Simulation summary

diamond cubic Si (Fd-3m, #227), substitutional Au, charge +1, spin 1, about Cs symmetry, nucleus: Si with 4 Si at 2.35 to 2.36 Å, 5.94 Å from the atom with the most spin, mean of 2 alike by r2SCAN on HSE06 geometries (remark: the ground state is unsure) -> spin-up minus spin-down electron count in the atom's Voronoi cell 0.034 electrons